Calculated properties

one Mn atom on free-standing pristine monolayer 1H-WSe2, at 2% biaxial tension, at the transition state for passing through
functional: r2SCAN+rVV10
E_def(sheet): 2.92 eV

Sc adatom on a free-standing 1H-MoSe2 monolayer with two neighbouring V_Se2 column vacancies, top and bottom Se missing in each, TS for passing through the sheet
functional: r2SCAN+rVV10
E_def(sheet): 1.98 eV